Formula & Symmetry & System & Method & Remark & Result \\
\hline
amorphous In-Ga-Zn-O (In:Ga:Zn = 1:3:6) & - & Zn atom (bonded to 4 O; 2.98 Å from the defect) at an O vacancy (charge 0; the missing O was bonded to 1 Ga and 3 Zn; nearest metals Ga at 1.6 Å, Zn at 1.7 Å, Zn at 1.8 Å, Zn at 2.7 Å and Zn at 3.0 Å) & HSE06 on r²SCAN geometries & such values missed their lab check; a learned potential made the glass & ⁶⁷Zn quadrupolar coupling constant C_Q -17.4 MHz \\
CuAu-I ordered In0.5Ga0.5As & P-4m2 & Au atom occupying a Ga lattice site, N↑ − N↓ equivalent to 0 μB at q = 0 and 1 μB at q = -1 & DD-r²SCAN + one-dimensional multiphonon theory with HSE06 coupling & the spin is unsure; from an extrapolated curve; other routes probably dominate; depends on where the coupling is taken; such values missed their lab check badly, and real capture can be far faster & direct multiphonon hole capture cross-section at 300 K, charge state -1 1.6e-20 cm² \\
hydroxylated α-Al2O3(0001) surface with 15.3 bridging OH groups per nm² & - & band of the rock of CH3 bonded to N (mixed with the antisymmetric deformation of CH3 bonded to N; the highest in wavenumber of 3 such; one mode per cell) at the reacting site before the step O-H* + O-SiMe2(NMe2)* → (O)2SiMe2* + HNMe2 (earlier: SiMe2(NMe2)2 binds at O-H and loses NMe2 as HNMe2), cell covering 1.4 square nanometres & PBEsol & not checked against measurements & infrared intensity per cell for polarization perpendicular to the surface 5.1 km/mol \\
gaseous GaMe2(hmds) & - & name: (bis(trimethylsilyl)amido)dimethylgallium & binary-encounter-Bethe (BEB) theory on G0W0 levels//ωB97X-D3(BJ) & not checked against measurements & total ionisation cross section σ_ion for 10 eV electrons 0.217 Å²; total ionisation cross section σ_ion for 12 eV electrons 1.47 Å²; total ionisation cross section σ_ion for 15 eV electrons 5.40 Å²; total ionisation cross section σ_ion for 20 eV electrons 14.6 Å²; total ionisation cross section σ_ion for 30 eV electrons 27.1 Å²; total ionisation cross section σ_ion for 50 eV electrons 36.6 Å² \\